With an optimally tuned hybrid (PBE-based, with a spin-orbit correction), we obtain for chalcopyrite AgAlSe2 a calculated excess of the least direct gap over the band gap, by the optimally tuned hybrid of 0.00 eV.
With r2SCAN, we obtain for BaCl5Y (C2/c) a depth of the self-trapped hole's level of 2.48 eV and a hole self-trapping energy of 0.724 eV.
With r²SCAN+U+rVV10, without spin-orbit coupling, at 300 K, we obtain for I2LiNaNi2O12 (P2) a density-of-states mass of the electrons of 5.55 mₑ and a density-of-states mass of the holes of 6.42 mₑ.
Calculations on Ag2MgS4Sn (Pc) with r²SCAN+rVV10 yield a magnetic moment of 0.0 μB per atom.
With r2SCAN, we obtain for the (100) face of AgBi8Pd7Y8 (F-43m) a surface energy of 1.0 J/m².
With HSE06 with spin-orbit coupling where it matters, over all directions, we obtain for Mg3MoO6 (R-3) (carriers: electrons) an electron effective mass of 3.21 electron masses.
With DD-r²SCANH with spin-orbit coupling, we obtain for Ca2Bi10O17 (P1) an excess of the least direct gap over the band gap by DD-r2SCANH of 0.05 eV.
Calculations on Ir3Zn5 (Cmmm) with r2SCAN yield a formation energy of -0.2 eV per atom.